Calculations on rhombohedral NaRhO₂(101̄4) with a monoclinic titanium monoxide (201̄) overlayer with r2SCAN+rVV10 yield a shortest film–substrate distance of 1.84 angstrom and an interfacial dipole shift of -0.70 eV.
With r2SCAN+rVV10, we obtain for hexagonal cadmium selenide (112̄0) with a tetragonal MnIr(110) overlayer a shortest film–substrate distance of 2.50 angstrom and an interfacial dipole shift of 0.61 eV.